Simulation summary

decomposition of HCHO* to HCO* + H* over Rh(111) in the presence of coadsorbed cyclopentadienyl (Cp) at 1.9 nm⁻², lateral cell area: 1.57 nm² by rev-vdW-DF2 (remark: this method missed its lab check on clean surfaces' barriers; any barrier to entering the layer is left out) -> transition-state energy relative to the gas-phase reactant -1.04 eV
loss of one H atom from adsorbed CH3CH2OH to the Ru(0001) surface, leaving CH3CHOH* and H*, at an oxygen precoverage of 9.8 atoms per nm², lateral cell area: 1.02 nm² by r2SCAN+rVV10//rev-vdW-DF2 (remark: the same calculation in rev-vdW-DF2 missed its lab check on clean surfaces' barriers; the barrier may be too high, as the path starts above the reactants' lowest state; any barrier to entering the layer is left out) -> transition-state energy relative to the gas-phase reactant -0.15 eV
loss of one I atom from adsorbed MoO2I2 to the Mo(110) surface, leaving MoO2I* and I*, at a zinc precoverage of 14.3 atoms per nm², lateral cell area: 1.12 nm² by RPBE//rev-vdW-DF2 (remark: the top lies below the separated reactants or products) -> transition-state energy relative to the gas-phase reactant 0.05 eV, ΔE_TS relative to the clean surface (gas-phase reference for both) 3.74 eV
dissociation of adsorbed CH3OH into adsorbed CH2OH and H on Ir(211) at an EtCp precoverage of 1.6 nm⁻², lateral cell area: 1.82 nm² by rev-vdW-DF2 (remark: this method missed its lab check on clean surfaces' barriers; the barrier may be too high, as the path starts above the reactants' lowest state; any barrier to entering the layer is left out) -> transition-state energy relative to the gas-phase reactant -0.27 eV